Q: What does DFT (PBEsol) give for calcium zinc oxide (Ca3ZnO4) (Pm-3m, no. 221)?
A: The effective mass of electrons is 0.20 m0.

Q: What does DFT (PBE) give for lanthanum zirconium oxide (La2Zr2O7) (Fd-3m, no. 227) (+4.5% strain along the [001] axis, no transverse cell relaxation)?
A: The effective mass of electrons is 0.93 m0.